When Nb_Ta at a ⟨100⟩-type edge dislocation in Ta (tantalum) (Im-3m) (b = ⟨100⟩, line direction ⟨011⟩, slip plane (011), defect spacing of 9.3 Å along the line) is calculated with PBEsol, the nearest-neighbor distance of Nb in the bulk is 2.83 Å and the Löwdin charge of Nb in the bulk is 0.04 e.
When niobium replacing copper at the 60-degree (1/2)⟨110⟩ dislocation in Cu (copper) (Fm-3m) (b = 1/2⟨110⟩, line direction ⟨110⟩, slip plane (111), defect spacing of 7.6 Å along the line) is calculated with PBEsol, the nearest-neighbor distance of Nb at the dislocation core is 2.54 Å, the net charge of Nb at the dislocation core from Löwdin population analysis is -0.49 e, the distance of the lowest-energy site from the dislocation core centre is 3.5 Å and the excess Voronoi volume of the lowest-energy site, evaluated in the undecorated dislocation core is 5.9 %.